Calculated properties

Task: estimate the r2SCAN result for InWTi2 (space group Fm-3m).
Answer: density 9.58 g/cm³, energy above competing phases 107 meV/atom, cohesive energy 5.05 eV/atom and states at Fermi level 0.71 per eV per atom